{"compound": "corundum (Al2O3)", "system": "Na_Al, charge state +1, C3 symmetry", "method": "r2SCAN", "remark": "the ground state's spin is unsure", "interatomic distance d_Na–O from the defect Na, averaged over 3 adjacent O atoms [angstrom]": 2.081, "net μ_spin [μ_B]": 3}